DFT results

F at a subsurface interstitial site of Si-terminated NiSi<sub>2</sub>(111) (F: 2.0 at./nm², strongest-binding site ≤ 2.58 Å deep) was studied in r2SCAN+rVV10 on rescaled rev-vdW-DF2 geometries (remark: the same calculation in rev-vdW-DF2 missed its lab check on pure metals), where its absorption energy of fluorine with respect to gaseous HF minus half a molecule of H<sub>2</sub> (negative values are exothermic) equals 2.37 eV and its relative energy (on-surface fluorine taken as zero) equals 4.09 eV.
subsurface B_i beneath Al/Ni-terminated NiAl(110) (B: 1.4 at./nm², strongest-binding site ≤ 2.15 Å deep) was studied in RPBE on rescaled rev-vdW-DF2 geometries (remark: the same calculation in rev-vdW-DF2 missed its lab check on pure metals), where its B absorption energy E<sub>abs</sub> referenced to gas-phase BH<sub>3</sub> − 3/2 H<sub>2</sub> (negative values are exothermic) equals 0.61 eV and its relative energy (on-surface boron taken as zero) equals 0.73 eV.
Within r2SCAN+rVV10 on rescaled rev-vdW-DF2 geometries, subsurface phosphorus occupying an interstitial position in Al-terminated theta-CuAl<sub>2</sub>(001) (1.4 phosphorus atoms per nm², in the most stable of the sites lying 2.15 to 4.3 Å under the surface) (remark: the same calculation in rev-vdW-DF2 missed its lab check on pure metals; a whole plane shifted sideways, so it may depend on the slab's size; metastable, as a structure with a displaced host atom lies lower) is found to have a P absorption energy E<sub>abs</sub> referenced to gas-phase PH<sub>3</sub> − 3/2 H<sub>2</sub> (negative values are exothermic) of 1.57 eV and a relative energy (on-surface phosphorus taken as zero) of 3.07 eV.
Within RPBE on rescaled rev-vdW-DF2 geometries, atomic oxygen incorporated interstitially just below the (100)-oriented Cu surface (1.7 oxygen atoms per nm², in the most stable of the sites lying 2.15 to 4.3 Å under the surface) (remark: the same calculation in rev-vdW-DF2 missed its lab check on pure metals) is found to have an absorption energy (μ_O = E(H<sub>2</sub>O) − E(H<sub>2</sub>), gas-phase references, exothermic negative) of 2.69 eV and a relative energy (on-surface oxygen taken as zero) of 2.02 eV.
Within BEEF-vdW on rescaled rev-vdW-DF2 geometries, subsurface interstitial N under the Ni/Si-terminated NiSi(111) surface (axes b < a < c, 1.3 N atoms/nm², most stable site 2.15 to 4.3 Å deep) (remark: the same calculation in rev-vdW-DF2 missed its lab check on pure metals) is found to have a N absorption energy E<sub>abs</sub> referenced to gas-phase NH<sub>3</sub> − 3/2 H<sub>2</sub> (negative values are exothermic) of 2.25 eV and a relative energy (on-surface nitrogen taken as zero) of 2.05 eV.
Within BEEF-vdW on rescaled rev-vdW-DF2 geometries, subsurface interstitial H under the Ru(0001) surface (1.7 H atoms/nm², most stable site up to 2.15 Å deep) (remark: the same calculation in rev-vdW-DF2 missed its lab check on pure metals) is found to have a reaction energy ΔE for 1/2 H<sub>2</sub>(g) → absorbed H (ΔE < 0 exothermic) of 0.60 eV and a relative energy (on-surface hydrogen taken as zero) of 1.01 eV.
subsurface interstitial H under the ferromagnetic Ni(111) surface (2.1 hydrogen atoms per nm², in the most stable of the sites lying 2.15 to 4.3 Å under the surface) was studied in RPBE on rescaled rev-vdW-DF2 geometries (remark: the same calculation in rev-vdW-DF2 missed its lab check on pure metals), where its reaction energy ΔE for 1/2 H<sub>2</sub>(g) → absorbed H (ΔE < 0 exothermic) equals 0.28 eV and its relative energy (on-surface hydrogen taken as zero) equals 0.66 eV.
Within r2SCAN+rVV10 on rescaled rev-vdW-DF2 geometries, an interstitial N atom beneath the C54-TiSi<sub>2</sub>(111) surface with Si termination (axes a < b < c, 1.5 N atoms/nm², most stable site up to 2.15 Å deep) (remark: the same calculation in rev-vdW-DF2 missed its lab check on pure metals; the clean surface is partly reconstructed) is found to have a N absorption energy E<sub>abs</sub> referenced to gas-phase NH<sub>3</sub> − 3/2 H<sub>2</sub> (negative values are exothermic) of 0.49 eV and a relative energy (on-surface nitrogen taken as zero) of 0.83 eV.